With r2SCAN+rVV10, we obtain for BaSe(100) covered by monoclinic HfZrO<sub>4</sub>(001) [ferroelectric hafnia (100)] a work of separation of 0.88 J/m², a shortest distance across of 2.59 Å and an interface dipole of 1.82 eV.